Calculated properties

At the DFT (LDA) level, InGaS3 (R3c) shows an incompressibility of 93 GPa.
According to GFN1-xTB (tight binding), cubic ordered AlAs0.75P0.25 (P-43m) has an incompressibility of 68 GPa.